Computed values

orthorhombic ordered BaZn0.5Mg0.5 (Imm2) by LDA -> formation energy 0.0 eV atom⁻¹
Nb12InAl3 (Pmmm), -1.5% uniaxial strain along [010] by SevenNet-l3i5 (machine-learned potential) -> volume per atom 18 Å^3/atom
rhombohedral HfZrTaS6 (R3) by r2SCAN -> density of states within about 0.2 eV of the Fermi energy 0.393 states/eV per atom
orthorhombic Pb3O4 (lead(II,IV) oxide) (Pbam), -0.5% biaxial strain in the (001) plane by optB88-vdW -> calculated E_gap 1.2 eV; vs measured: unstrained Pb3O4 (P42/mbc): band gap 2.1 eV (diffuse reflectance spectroscopy)
Mn2FeNi3 (P4/mmm) by PBEsol -> net spin moment 1.1 μB per atom
rhombohedral Fe5Co2Pt (R3m), +4.5% biaxial strain in the (0001) plane by HSE06 -> density of states within about 0.2 eV of the Fermi energy 0.271 states/eV per atom, spin polarization ratio near the Fermi energy -9.35 %, maximum local spin moment 3.412 Bohr magnetons, strain-induced change in total energy 53.61 meV per atom, mean biaxial stress (tension positive) 14.07 GPa
trigonal FrKNaSb (P-3m1), on the lattice of FrRbNaSb by vdW-DF-cx -> calculated direct band gap 0.277 eV
Hg3ZnS4 (P-43m), P-43m order by LDA+U -> calculated E_gap 0.0 eV
LuSiO (R-3m) by mBJ (remark: doubtful) -> me* 0.31 m_e
Sc6PtTe2 (P-62m) by r2SCAN+SOC -> volume per atom 22 Å^3/atom
orthorhombic LiZrNO (Pmmn) by PBEsol -> ρ 4.941 g cm⁻³, mean NN distance 2.142 angstrom, cell parameter a 3.200 angstrom, cell parameter along the b axis 4.302 angstrom, c lattice constant 6.258 angstrom, Zr-site bond length averaged over the 6 nearest neighbours 2.167 angstrom
TiTaO4 (I41/a), at 20 GPa by PBEsol -> volume per atom 9 Å^3/atom
orthorhombic tantalum(V) nitride, +1.5% uniaxial strain along [100] by PET-OMAD-S (machine-learned potential) -> strain-induced change in total energy 2.273 meV per atom, uniaxial stress σ (positive in tension) 3.825 GPa
rhombohedral FeBi2PbO6 (R3), R3 order with 42% unlike pairs by PBEsol+DMFT -> largest screened d-shell local moment in the paramagnetic phase 4.284 Bohr magnetons, largest instantaneous d-shell moment m_inst 4.375 Bohr magnetons
BeTe (F-43m), +1.6% biaxial strain in the (111) plane by HLE17 -> calculated direct band gap 4.138 eV; vs measured: unstrained BeTe (F-43m): smallest direct gap 4.2 eV
half-Heusler TbPtSb by HSE06 -> net spin moment 2.0 μB per atom
CsRbBrI (P4/mmm), -3% uniaxial strain along [100] by optB88-vdW -> volume per atom 50 Å^3/atom
orthorhombic TiVCr2N4 (Pmmm) by TASK -> R at 589 nm 47.89 %, refractive index at 589 nm 2.023, extinction coefficient at 589 nm 2.528, refractive index at 193 nm 2.279, extinction coefficient at 193 nm 1.640
tetragonal Y4InTe2S (I4/mmm) by PET-OMat-S (machine-learned potential) -> arithmetic mean of the Voigt and Reuss shear moduli 29.87 GPa, VRH Young's modulus 77.38 GPa, c11 145.6 GPa, c12 21.41 GPa, c13 18.09 GPa, c33 161.0 GPa
rhombohedral In6AlSb6As (R3m), at 2 GPa by PBEsol -> volume per atom 32 Å^3/atom
triclinic C34H44 (P-1), at 1.5 GPa by GW (G0W0 from r2SCAN) -> calculated direct band gap 3.141 eV
FeCo2Rh (I4/mmm) by PBEsol -> net spin moment 1.5 μB per atom
Co2PtPd (P4/mmm) by LDA -> volume per atom 12 Å^3/atom
trigonal TiSeO (P31), on the lattice of GeSeO by HSE06 -> me* 2.87 m_e